Computed values

Ba2N2At in P-1, substitutional Eu impurity at the Ba site, site fraction 1/12 by DFT-r2SCAN → density of electronic states g(E) within roughly 0.4 eV on either side of the Fermi level 0.381 states/eV per atom, electron spin polarization in an energy window around E_F 22.73 %, total spin moment per cell 5.398 μ_B, highest spin magnetic moment among all atomic sites 6.397 μ_B
Sr-Ga-Bi compound Sr4GaBi in C2/c, substitutional Ge impurity at the Bi site, site fraction 1/4 by DFT-r2SCAN → density of electronic states g(E) within roughly 0.4 eV on either side of the Fermi level 0.648 states/eV per atom
Ti-In-Bi compound Ti6InBi in Pm-3, neutral Bi on the Ti site, periodic cell with 32 atoms by DFT-PBEsol → density of electronic states g(E) within roughly 0.4 eV on either side of the Fermi level 1.321 states/eV per atom
In3GaN2As2 in Amm2 by v2-sregTM → density of electronic states g(E) within roughly 0.4 eV on either side of the Fermi level 0.144 states/eV per atom
potassium neptunium selenide (KNp2Se6) in Immm, substitutional Ba impurity at the K site, site fraction 1/4 by GAM → density of electronic states g(E) within roughly 0.4 eV on either side of the Fermi level 1.088 states/eV per atom, electron spin polarization in an energy window around E_F 91.49 %, highest spin magnetic moment among all atomic sites 3.678 μ_B
La2GaAl5 in Amm2 by DFT-HSE06 → density of electronic states g(E) within roughly 0.4 eV on either side of the Fermi level 0.281 states/eV per atom
La5PSe4 in I4/mmm, neutral Se vacancy (site 1 of 2), 30-atom cell by DFT-PBEsol → density of electronic states g(E) within roughly 0.4 eV on either side of the Fermi level 0.591 states/eV per atom
Ta-Nb-Au compound Ta3Nb2Au in P4/mmm by DFT-HSE06 → density of electronic states g(E) within roughly 0.4 eV on either side of the Fermi level 0.785 states/eV per atom
Ni-Zn-Al compound NiZnAl4 in Fddd, substitutional Sn impurity at the Al site, site fraction 1/16 by AM05 → density of electronic states g(E) within roughly 0.4 eV on either side of the Fermi level 0.290 states/eV per atom
Hf6NiPd5Ga6 in P3, far pair by TM → density of electronic states g(E) within roughly 0.4 eV on either side of the Fermi level 0.430 states/eV per atom
zirconium iridium arsenide (ZrIrAs) in P31m, neutral As vacancy (next to 3 Ir and 6 Zr), periodic cell with 27 atoms by rMGGAC → density of electronic states g(E) within roughly 0.4 eV on either side of the Fermi level 0.525 states/eV per atom
Nb-Mo-Zn compound Nb2MoZn in P4/mmm, substitutional Hf impurity at the Nb site, site fraction 1/16 by DFT-r2SCAN → density of electronic states g(E) within roughly 0.4 eV on either side of the Fermi level 0.529 states/eV per atom